Computed values

When a C₃-back-bonded Si dangling bond near the polar-face interfaces of nitrided SiO₂ with 4H-SiC (0.7 Å into the 4H-SiC from interface 1, the Si face, (0001), of 4H-SiC against nitrided SiO2, total charge 0, reaction: Si-H → bare Si + H on a nearby anion) is calculated with HSE06 (remark: one path at one site in one model; this method missed its lab check), the forward barrier is 3.70 eV, the reverse barrier is 0.21 eV and the reaction energy (final less initial state) is 3.49 eV.
We ran DD-PBE0 on molecular H₂ at an interstitial site in a-In-Zn-O (In:Zn atomic ratio 1:2) (averaged over sites adjacent to voids, EF at the CBM, relative to H₂ gas) (remark: a learned potential made the glass; not checked against measurements) and found that its formation energy (charge 0, where H2 stays whole) is 0.37 eV.